DFT results

compound & case & method & remark & result \\
\hline
one HF molecule on free-standing monolayer 1H-MoS2 with a vacancy of one Mo and three of its S neighbours (cut from the upper face) & dissociated and chemisorbed & r²SCAN+rVV10 & the defect has reconstructed, with an atom moved to another site; one such state, which may not be the lowest & height of its centre of mass above the sheet's mid-plane -1.50 Å; in-plane c.m. offset from the middle of the defect 1.97 angstrom; Bader charge of the molecule's atoms together -0.61 e; d$_{min}$(H_mol–S_sheet) 1.37 angstrom; d$_{min}$(F_mol–Mo_sheet) 2.13 angstrom; F-H distance between the molecule's formerly bonded atoms 2.398 Å \\
one N2 molecule on free-standing monolayer h-BN with a triangular 16-atom hole (ten B and six N) whose 12 rim atoms are replaced by O & the relaxed defect's two sides differ, and one is called the upper, in its physisorption well on the way in from above & r²SCAN+rVV10 & - & height of its centre of mass above the sheet's mid-plane -0.01 Å; in-plane c.m. offset from the middle of the defect 0.57 angstrom; acute inclination of the molecular axis to the sheet normal 0 deg; charge carried by the molecule according to Bader partitioning 0.00 e; d$_{min}$(N_mol–O_sheet) 3.52 angstrom; N–N bond length of the molecule 1.098 angstrom \\